PBEsol on HSE06 geometries gives the Ca–Ga complex (Ca<sub>Al</sub>–Ga<sub>Al</sub>) in wurtzite AlN in #186 (charge 0, spin 1/2, about C1 symmetry, nucleus: Al with 4 N at 1.87 to 1.90 Å, 4.51 Å from the atom with the most spin) (remark: rough, as it's sensitive to the k-mesh; the isotropic part lacks core polarization) a ²⁷Al isotropic hyperfine coupling constant of 0.81 MHz and a b(²⁷Al) = (A<sub>∥</sub> − A<sub>iso</sub>)/2 of 1.80 MHz.
r²SCAN with half a core hole gives an O atom (neighbours Ga at 1.85 Å (which has 4 O), Zn at 1.97 Å (4 O), Zn at 2.10 Å (4 O), In at 2.24 Å (6 O); 3.59 Å from the defect) at an O vacancy (charge 0; the missing O was bonded to 2 In and 2 Zn; nearest metals In at 1.8 Å, In at 1.9 Å, Zn at 2.0 Å, Zn at 2.6 Å and Ga at 3.7 Å) in amorphous In-Ga-Zn oxide (In:Ga:Zn = 5:1:6) (remark: such values missed their lab check; a learned potential made the glass) an O K-edge absorption onset shift relative to the same atom without the defect of 0.32 eV and an O K-edge XAS spectral centroid relative to that of the same atom in the absence of the defect of 0.05 eV.
HISS predicts that V_N + F near the Al<sub>2</sub>SiO<sub>5</sub>/GaN(0001) interface (Al<sub>2</sub>SiO<sub>5</sub>/GaN interface 1, gallium-polar (0001) orientation of the GaN, 1.5 Å into the GaN) (remark: one site in one model; the defect moves or rebonds away from this site; not checked against measurements) has an energy required to remove the F atom to a free neutral atom at fixed defect charge +1 of 3.65 eV.
harmonic transition-state theory on r²SCAN+rVV10//rev-vdW-DF2 gives the reaction Ti(CH2)* → Ti* + CH2* on Si/Ti-terminated C54-TiSi2(131) (axes a < b < c) (remark: the same calculation in rev-vdW-DF2 missed its lab check on barriers) a log₁₀ of the forward rate constant k<sub>f</sub> (s⁻¹) at 200 °C of 6.7, a log₁₀ of the forward rate constant k<sub>f</sub> (s⁻¹) at 300 °C of 7.8, a log₁₀ of the forward rate constant k<sub>f</sub> (s⁻¹) at 400 °C of 8.6 and a log10 of the reverse rate constant in s⁻¹ at 300 °C, per site at unit coverages of 7.1.
r²SCAN+rVV10 gives the reaction O-SiH3* + OH → O-SiH2* + H2O (hydrogen abstraction by a radical; following O-H* + SiH3(NiPr2) → O-SiH3* + HNiPr2; the grafted Si is bonded to one O of the surface) on α-cristobalite SiO<sub>2</sub>(101) at a hydroxyl coverage of 4.9 nm⁻² (one OH per silanol Si) (A<sub>cell</sub> = 1.63 nm²) (remark: not checked against measurements; no saddle was found) an E<sub>a</sub> from the initial state of the path of 0.00 eV and an overall energy barrier including desorption (largest rise from any state to a subsequent one) of 0.64 eV.
r2SCAN gives a Zn atom (neighbours O at 1.96, 1.97 and 2.01 Å; H at 1.66 Å; nearest metal Zn at 2.75 Å; 1.66 Å from the defect) at an O vacancy holding one H (charge -1; as H on metal; the missing O was bonded to 2 In and 2 Zn; nearest metals Zn at 1.7 Å, Zn at 2.0 Å, In at 2.3 Å, In at 2.4 Å and Ga at 3.5 Å) in amorphous In-Ga-Zn oxide (In:Ga:Zn = 5:1:3) (remark: such values missed their lab check; a learned potential made the glass; it may ionize in a larger cell; metals trap two of the electrons, and in HSE06 such forms are almost never as stable as charge +1) a zinc-67 quadrupolar coupling C_Q of 9.2 MHz and an asymmetry parameter η of the electric field gradient tensor of 0.08.
r²SCAN+rVV10 predicts that vacancy-compensated, anion-doped Pca2₁ HfO<sub>2</sub> with N on 3.12% of anion sites and 1.56% of O sites empty (biaxially strained (+2%) (111) film, Hf<sub>32</sub>O<sub>61</sub>N<sub>2</sub> cell, single-domain reversal with the polar and non-polar spacer layers swapping roles) (remark: this method missed its lab check; another path to the same state is lower; real films switch at far lower fields) has a theoretical intrinsic coercivity from the steepest slope of the polarization-reversal path, forward of 15.3 MV/cm and an intrinsic coercive field from max. dE/dP along the path, backward switching of 14.0 MV/cm.
HSE06 predicts that C on Al's site next to Zr on Al's site in α-Al2O3 in R-3c (charge -1, spin 1/2, about C1 symmetry, nucleus: C with 1 O at 1.28 Å and 1 Zr at 2.24 Å, part of the defect and with the most spin) (remark: this charge is never the stable one) has a smallest-magnitude principal component of the carbon-13 HFC tensor of 106 MHz, an A(¹³C) principal value (second largest in magnitude) of 114 MHz, a ¹³C hyperfine principal value A<sub>zz</sub> (largest in magnitude) of 349 MHz and a part of the ¹³C hyperfine constant a<sub>iso</sub> due to core-electron spin polarization of -87.0 MHz.
RPBE on rescaled rev-vdW-DF2 geometries predicts that Zr substituting for one Si atom at a depth of 0.6 Å in Co/Si-terminated CoSi(100) (remark: the same calculation in rev-vdW-DF2 missed its lab check on pure metals) has an energy of the impurity at this site relative to the same kind of site 4.4 Å deep (negative means more stable here) of -1.04 eV.
r2SCAN gives the 17 non-hydroxyl O atoms (those within 4 Å of the defect) at two interstitial H from a split H2 (charge 0; as one H on metal and a hydroxyl; the metals nearest to either H are Zn at 1.7 Å, Zn at 1.7 Å, Zn at 2.3 Å, Ga at 2.4 Å and Ga at 2.6 Å) in amorphous InGaZnO4 of low density (5.53 g/cm³) (remark: not checked against measurements; a learned potential made the glass) a mean O 1s ΔBE (initial state, same atoms, defective minus defect-free) of 0.01 eV.
r2SCAN predicts that a Ru-for-Mo substitution (Ru<sub>Mo</sub>) in Mo<sub>3</sub>Si in #223 (remark: not checked against measurements) has a solution energy of Ru relative to bulk Ru and bulk Mo of 0.53 eV.
r2SCAN predicts that Al<sub>0.75</sub>Sc<sub>0.25</sub>N in the flat-layer P6_3/mmc-type hexagonal structure (planarity imposed), cation sites 6.25% occupied by Zr and 2.08% vacant for charge neutrality (in-plane lattice fixed to that of wurtzite (0001) at -2% biaxial strain, one Al<sub>32</sub>Sc<sub>12</sub>Zr<sub>3</sub>N<sub>48</sub> special quasirandom structure) (remark: not checked against measurements) has an energy relative to the wz film of 328.2 meV per formula unit.
B3LYP-D4/C-PCM gives the fifth transition state in the aqueous cleavage of the Si-N bond of Si(NH2)3-NHSiH3 (a cluster model of silicon nitride) by water (helped by H3PO4) (3 further explicit waters, etchant at 1 mol/L, associative path; at this point: Si-N breaks) a length of the Si–N bond to the leaving group of 3.129 angstrom and a modulus of the imaginary frequency ω<sub>i</sub> of 68 cm-1.
binary-encounter-Bethe (BEB) theory on G0W0 levels//ωB97X-D3(BJ) predicts that gaseous PbF3 (name: lead trifluoride) (remark: not checked against measurements; too low, as an outer core shell is left out) has a total electron-impact ionization cross section Q<sub>ion</sub>(12 eV) of 0.00399 Å², a total electron-impact ionization cross section Q<sub>ion</sub>(15 eV) of 0.199 Å², a total electron-impact ionization cross section Q<sub>ion</sub>(20 eV) of 1.55 Å², a total electron-impact ionization cross section Q<sub>ion</sub>(30 eV) of 3.78 Å², a total electron-impact ionization cross section Q<sub>ion</sub>(50 eV) of 6.00 Å² and a total electron-impact ionization cross section Q<sub>ion</sub>(70 eV) of 6.85 Å².
PBEsol on HSE06 geometries gives the Al–La complex (Al<sub>Zr</sub>–La<sub>Zr</sub>) in monoclinic ZrO<sub>2</sub> in #14 (charge -1, spin 1/2, about C1 symmetry, nucleus: Zr with 7 O at 2.03 to 2.36 Å, 2.15 Å from the atom with the most spin) (remark: this charge is never the stable one; the isotropic part is numerically unsure by about 3 MHz; the isotropic part lacks core polarization) a ⁹¹Zr Fermi contact term A<sub>iso</sub> of 10.1 MHz.
r²SCAN-D4/SMD//B3LYP-D4 gives Si–O bond cleavage in SiF<sub>3</sub>-OSiH<sub>3</sub> (a cluster model of SiO<sub>2</sub>) by OH⁻ in aqueous solution (plus 6 explicit H2O, etchant conc. 1 M, proceeding associatively on a path other than the lowest found) (remark: this method missed its lab check; rough, as a constrained structure stands in for a saddle) a Gibbs energy of activation at 25 °C taken as the largest increase from the reactants or any preceding minimum of 42.6 kJ/mol.